Calculated properties

GaAs, Sb_{Ga} center, lowest-energy configuration for each charge state by DFT-r2SCAN → isotropic principal value of the elastic dipole (positive if it expands the crystal) (charge +2, Fermi level at the valence band top) 7.7 eV
gas-phase dissociative ionization e⁻ + MoO2(NH2)(iPr-amd) → MoO2(NH2) + iPr-amd⁺ (rearranged) + 2 e⁻, iPr-amd: N,N'-diisopropylacetamidinato by r2SCAN-D4//ωB97X-D3(BJ) (remark: not checked against measurements) → thermochemical threshold energy at 0 K 9.42 eV
amorphous In-Ga-Zn oxide (In:Ga:Zn = 1:3:6), Ga atom (bonded to 4 O; to 5 O without the defect; 2.22 Å from the defect) at an O vacancy (charge 0; the missing O was bonded to 1 Ga and 3 Zn; nearest metals Zn at 1.5 Å, Ga at 2.2 Å, Zn at 2.4 Å, Zn at 2.6 Å and Ga at 3.1 Å) by LAK on r2SCAN geometries (remark: such values missed their lab check; a learned potential made the glass; it may ionize in a larger cell) → quadrupole coupling C_Q of ⁷¹Ga 17.6 MHz
diamond-cubic Ge [Fd-3m], Sb on Ge's site next to a vacancy of Ge, at the measured lattice, charge -2, spin 1/2, about Cs symmetry, nucleus: Ge with 4 Ge at 2.45 to 2.49 Å, 4.3 Å from the atom with the most spin, mean of 2 alike by PBEsol on HSE06 geometries (remark: probably depends on the cell's size) → net spin on the atom (in its Voronoi cell) 0.028 electrons
amorphous indium zinc oxide with an atomic In:Zn ratio of 2:1, O atom (neighbours Zn at 1.90 Å (which has 4 O), Zn at 1.93 Å (4 O), Zn at 1.97 Å (3 O), Zn at 1.98 Å (4 O); 2.95 Å from the defect) at interstitial H (charge -1; as H on metal; nearest metals Zn at 1.6 Å, Zn at 1.8 Å, Zn at 2.9 Å, In at 2.9 Å and In at 3.1 Å) by HSE06 ΔSCF on r2SCAN geometries (remark: not checked against measurements; a learned potential made the glass; usually not the lowest form at this charge; without the cell's charged background, about 0.2 eV higher per unit of positive charge) → core-level O 1s binding-energy shift (relative to its element's mean in the defect-free film) 0.36 eV
a single Pt adatom at a B step (with a triangular microfacet) of Co(0001) by transition-state theory on RPBE (remark: the same calculation in r2SCAN+rVV10 missed its lab check on barriers; the adatom is metastable, as it's lower once it enters or rearranges the surface) → rate per path of descending the step by a hop (25 °C) 1000 s⁻¹, rate per path of descending the step by a hop (100 °C) 70000 s⁻¹, rate per path of descending the step by a hop (250 °C) 8.6e+06 s⁻¹, rate per path of descending the step by a hop (400 °C) 1.2e+08 s⁻¹
amorphous gallium zinc oxide with an atomic Ga:Zn ratio of 1:1, O atom (neighbours Ga at 1.83 Å (which has 4 O), Ga at 1.87 Å (4 O), Ga at 2.18 Å (6 O); 2.01 Å from the defect) at an O vacancy (charge +2; the missing O was bonded to 2 Ga and 1 Zn; nearest metals Zn at 1.6 Å, Ga at 2.2 Å, Ga at 2.6 Å, Zn at 3.2 Å and Ga at 3.3 Å) by r2SCAN ΔSCF (remark: not checked against measurements; a learned potential made the glass; includes a lasting rearrangement of the glass; without the cell's charged background, about 0.2 eV higher per unit of positive charge) → core-level O 1s binding-energy shift (relative to its element's mean in the defect-free film) 0.38 eV
InAlP₂ [P-4m2], Mn_{Al} center by DD-RSH-CAM → distance from the Mn atom to its nearest neighbour, P (charge 0) 2.49 Å, displacement of the Mn atom from the lattice site (charge 0) 0.02 Å, distance from the Mn atom to its nearest neighbour, P (charge -1) 2.50 Å, displacement of the Mn atom from the lattice site (charge -1) 0.00 Å
the reaction CHCCCHCO* → CHCCCH* + CO* on Ir(100) by optB88-vdW//rev-vdW-DF2 (remark: not checked against measurements) → reaction energy (each species adsorbed separately) -1.22 eV
β-phase Si₃N₄(0001) with mixed surface termination, 6.0 NH₂ plus 6.0 NH per nm², etch step (*N)SiF3 + HF(g) + HF(g) → *NH + HF(g) + SiF4(g) (HF breaking the last Si-N back bond, with a second HF as the proton's relay; once the site has reacted with 2 HF; the site also has a dative bond), simulation cell with a 1.50 nm² cross-section parallel to the surface by ωB97M-V//r2SCAN+rVV10 with a CCSD(T) cluster correction (remark: not checked against measurements; a proton is already shared or passed in the adsorbed state; other bonds change too; the reference surface relaxed to a lower form) → co-adsorption energy of both molecules before reaction (negative if bound) -1.43 eV
first intermediate in the aqueous cleavage of the Zn-O bond of Zn(OH)(H2O)2-OSn(OH)3 (a cluster model of an oxide of In, Ga, Zn or Sn, such as IGZO or ITO) by H2O2 (keeping its O-O bond), 3 further explicit waters, etchant at 1 mol/L, a path on which the metal first binds the new group; at this point: with the bond whole and a new group other than water on the metal by ωB97M-V/SMD//B3LYP-D4 → Zn-O Wiberg bond order (bond to the leaving group) 0.15, intrinsic atomic orbital charge on the central Zn 1.56 e, intrinsic atomic orbital charge on the leaving O -0.99 e
rutile SnO₂, (Vac_{Sn} + Nb_{Sn}) complex, charge -2, spin 1/2, about C1 symmetry, nucleus: Nb with 6 O at 1.80 to 2.17 Å, part of the defect, 5.02 Å from the atom with the most spin by r2SCAN on HSE06 geometries (remark: transition-metal guests' couplings missed their lab check; in a test radical the isotropic part was over 25% off the all-electron value) → isotropic ⁹³Nb hyperfine coupling a -0.07 MHz, axial ⁹³Nb hyperfine coupling b (A∥ = a + 2b) 0.15 MHz
aqueous cleavage of the Si-O bond of Si(OH)2-O in the ring Si(OH)2O(SiH2O) (a cluster model of strained SiO2) by HO2⁻ (keeping its O-O bond), associative pathway, 3 additional explicit waters, etchant concentration 1 mol/L by DLPNO-CCSD(T)/CBS//B3LYP-D4 plus ωB97M-V/SMD solvation (remark: this method missed its lab check; the change with temperature is unreliable; another of the molecules may react from a side branch more easily) → log10 of the Eyring rate per bond in s⁻¹ (80 °C, 1 mol/L of etchant) 7.0
[Ru(C₂H₃O₂)(OH)(H₂O)₄] in aqueous solution, octahedral, singlet, ligand bound by 1 carboxyl O; ligand, in any protonation state: acetate by B3LYP-D4/C-PCM with no outer waters → highest harmonic wavenumber 3807 cm-1
acid hydrolysis of the Cd–Se bond in the CdSe cluster model Cd(OH)(H₂O)₂-SeH by aqueous H₃O⁺, microsolvated by 3 additional H2O, c(etchant) = 1 mol/L, bond hydrolysis by PBE0-D3(BJ)/SMD//B3LYP-D4 (remark: this method missed its lab check; a structure keeps a stray imaginary mode; the metal has fewer neighbors than in many solids, so may react far more easily than its film; the metal may hold too few waters; ωB97M-V's barriers on metals are below measured ones) → Gibbs energy barrier at 25 °C (largest rise from the reactants or any minimum reached first) 51.4 kJ/mol, log10 of the Eyring rate per bond in s⁻¹ (25 °C, 1 mol/L of etchant) 3.8
amorphous indium gallium oxide with an atomic In:Ga ratio of 1:2, O atom (bonded to 3 Ga; 3.86 Å from the defect) at an O vacancy (charge +2; the missing O was bonded to 1 In and 2 Ga; nearest metals In at 2.1 Å, Ga at 2.2 Å, Ga at 2.4 Å, Ga at 3.0 Å and Ga at 3.7 Å) by LAK on r2SCAN geometries (remark: such values missed their lab check; a learned potential made the glass; includes a lasting rearrangement of the glass) → quadrupole coupling C_Q of ¹⁷O 5.32 MHz
gaseous Co(EtCp), name: (ethylcyclopentadienyl)cobalt by binary-encounter-Bethe (BEB) theory on Hartree-Fock orbitals with an ωB97M-V threshold (remark: not checked against measurements) → total electron-impact ionization cross section at 8 eV 0.264 Å²
gas-phase dissociative ionization e⁻ + SbCl3(OMe2) → SbCl2(OMe2)⁺ + Cl + 2 e⁻ by ωB97M-V//ωB97X-D3(BJ) (remark: not checked against measurements) → thermochemical threshold energy at 0 K 10.09 eV
an intermediate of the gas-phase addition OsO4 + BCl3 → OsO3(BCl2O)Cl, singlet, with both the old and the new bonds by PW6B95-D3(BJ)//ωB97X-D3(BJ) (remark: not checked against measurements) → enthalpy at 298 K relative to the separated reactants 29.3 kJ/mol
amorphous In-Ga-Zn-O (In:Ga:Zn = 1:4:1), O atom (neighbours Ga at 1.86 Å (which has 5 O), Ga at 1.87 Å (5 O), Ga at 1.94 Å (5 O); 2.64 Å from the defect) at an O vacancy (charge 0; the missing O was bonded to 1 In, 1 Ga and 1 Zn; nearest metals In at 2.3 Å, Zn at 2.3 Å, Ga at 2.6 Å, Ga at 2.6 Å and Zn at 3.2 Å) by LAK on r2SCAN geometries (remark: such values missed their lab check; a learned potential made the glass; it may ionize in a larger cell; includes a lasting rearrangement of the glass; the sign means little, as η is near 1) → quadrupole coupling C_Q of ¹⁷O -3.71 MHz, field-gradient asymmetry η 0.89
shorted capacitor of polar (Pca21) Hf0.5Zr0.5O2 (001) on Ti-ended TiN(111) and under Ta(110), 8 cation planes thick, ordered alloy, rock-salt TiN and bcc Ta strained to fit the film, abrupt single-domain model, polarization counted from cubic fluorite, at the top electrode by r2SCAN+rVV10 (remark: this method missed its lab check; includes any change in the interface's bonding) → change in the electron barrier on polarization switching (pointing away from the electrode minus toward it) -0.67 eV, effective screening length -0.054 Å
P42/nmc-phase Hf₀.₅Zr₀.₅O₂(100) slab between two N-terminated TiN(111) contacts held at the same potential, 8 cation planes thick, ordered alloy, clamped to the polar phase's lattice, pseudocubic indices, fourfold axis in the plane along the polar phase's long axis, rock-salt TiN strained to fit the film, abrupt single-domain model, at the wider of its two interfaces by r2SCAN+rVV10 (remark: not checked against measurements; the film didn't stay uniform, so its phase and any polarization are only the starting ones; an electrode reconstructed; the film reconstructed here) → areal density of contacts from the film's O to the electrode's Ti 3.8 per nm², shortest length of contacts from the film's O to the electrode's Ti 1.88 Å, mean length of contacts from the film's O to the electrode's Ti 1.89 Å, areal density of contacts from the film's Hf to the electrode's N 3.8 per nm², shortest length of contacts from the film's Hf to the electrode's N 2.03 Å, mean length of contacts from the film's Hf to the electrode's N 2.17 Å
CoAl [Pm-3m], free-standing 1.91 nm diameter [110] nanowire, 102 atoms per repeat, as Al51Co51, 300 K, current along the wire, by projection on atomic spheres by DFT-PBEsol (remark: the k-mesh may miscount a channel) → share of the ballistic conductance (on the undercoordinated atoms) 65.0 %
adsorbate-free α-Al₂O₃(0001), band of the C-H stretch of CH3 bonded to Si (the lower in wavenumber of 2 such; one mode per cell) at the reacting site after the step SiMe3Cl → SiMe3* + Cl*, cell covering 1.4 square nanometres by r2SCAN+rVV10 (remark: other bonds also changed, which the equation doesn't show; the product may have lower forms) → mean length of the stretching bonds 1.115 Å, Cartesian force constant between the bond's two atoms (along the bond) 25.3 eV/Å²
ScCp2Cl adsorbed on Al/Sc-terminated Al3Sc(111) precovered with 2.5 (Cp) per nm², 2.03 nm² of surface per periodic cell by r2SCAN+rVV10//rev-vdW-DF2 (remark: the same calculation in rev-vdW-DF2 missed its lab check on clean surfaces; an adsorbed state may be short-lived) → adsorption energy (negative if bound) -0.99 eV, change in adsorption energy from the clean surface (positive if weaker) 0.42 eV
homogeneous gas reaction WOF₄ + SiHCl → WO(SiHClF)F₃ (bond insertion) by CCSD(T)//ωB97X-D3(BJ) (remark: the same calculation in ωB97M-V missed its lab check on transition metals' reaction enthalpies) → reaction enthalpy at 298 K -192.3 kJ/mol
bare AlN(10-10), surface Al atom (bonded to 3 N, and to Cl of the adsorbate; level with the adsorbate-free surface's top heavy atom; one of 2 alike) beside the adsorbed product of the step Si2Cl6 → SiCl3* + SiCl3* (SiCl3 = trichlorosilyl), coverage 1.08 per nm² by HSE06 ΔSCF on r2SCAN+rVV10 geometries (remark: its lab check passed, but had no case like this; its calibration, in a metal, may not carry over; the product may have lower forms) → core-level Al 2p3/2 binding energy (from the vacuum level of the adsorbate-free surface, calibrated to one measured line) 77.90 eV
additional rhenium atom in the amorphous Ru₇₂B₂₈ matrix, initial guess: largest voids, structure relaxed, mean across sites by DFT-r2SCAN (remark: a learned potential made the glass) → Bader charge of Re (at the easiest hop's saddle) 0.46 e, Bader volume of Re (at the easiest hop's saddle) 14.1 Å³, magnetic moment of Re (at the easiest hop's saddle) 0 μB, distance from Re to its nearest atom (at the easiest hop's saddle) 2.24 Å
MgO [Fm-3m], Ag on Mg's site, charge +2, spin 1/2, about D4h symmetry, nucleus: Mg with 6 O at 2.05 to 2.17 Å, 3.03 Å from the atom with the most spin, mean of 8 alike by DD-PBE0 on HSE06 geometries → net spin on the atom (in its Voronoi cell) -0.003 electrons
Ti₂N [P4₂/mnm], Re in solid solution, chemical-potential range limited by precipitation of the pure elements or by vacancies forming spontaneously, without other compounds as competing phases by RPBE on r2SCAN geometries (remark: not checked against measurements; a lower, disordered structure isn't counted; this route is in doubt) → equilibrium activation energy of diffusion as an interstitial, from its most stable site (Ti-rich) 4.30 eV, equilibrium activation energy of diffusion as an interstitial, from its most stable site (N-rich) 6.07 eV
alpha-cristobalite SiO₂ (101) surface carrying 4.9 × 10¹⁴ single silanols/cm², band of the antisymmetric Hf-Cl stretch of Cl bonded to Hf (one mode per cell) at the reacting site after the step Sn-O-H* + HfCl4 → Sn-O-HfCl3* + HCl (earlier: SnCl4 binds at O-H and loses Cl as HCl, then H2O replaces the grafted group's Cl with OH, releasing HCl (three times)), cell covering 1.6 square nanometres by r2SCAN+rVV10 (remark: the product may have lower forms) → mean length of the stretching bonds 2.387 Å, Cartesian force constant between the bond's two atoms (along the bond) 10.6 eV/Å²
4H-SiC [P63mc], interstitial C next to interstitial O, 4H polytype, charge -2, on the C site with 4 Si at 1.88 to 1.90 Å by DFT-r2SCAN (remark: such values missed their lab check) → initial-state C 1s binding-energy shift from the perfect crystal (one atom 3.1 Å from the defect's centre) -1.03 eV, initial-state C 1s binding-energy shift from the perfect crystal (one atom 3.4 Å from the defect's centre) -0.63 eV